Simulation summary

We ran MACE-MPA-0 (machine-learned potential) on orthorhombic Ag2Hg2Cl3Br (space group Pmm2) (remark: doubtful: it relaxed to a cell whose proportions differ from the given one's by over 8%) and found that its ΔE_f is -0.44 eV/atom.